First-principles data

| crystal | symmetry | system | theory | remark | ⁴⁷Ti anisotropic hyperfine coupling b (A∥ = a + 2b) [MHz] |
|---|---|---|---|---|---|
| beta-Si₃N₄ | #176 | nearest-neighbor Hᵢ–Ti_{Si} pair, charge 0, spin 1/2, about Cs symmetry, nucleus: Ti with 5 N at 1.91 to 2.54 Å and 1 H at 2.32 Å, part of the defect and with the most spin | PBEsol on HSE06 geometries | transition-metal guests' couplings missed their lab check; the orbital term is left out, and may be large | 11.1 |
| rutile TiO₂ | - | nearest-neighbor V_{O}–Al_{Ti} pair, charge 0, spin 1/2, about C1 symmetry, nucleus: Ti with 6 O at 1.99 to 2.08 Å, with the most spin | hybrid DFT (HSE06) | hardly checked against measurements for such a metal; the orbital term is left out, and may be large | 13.5 |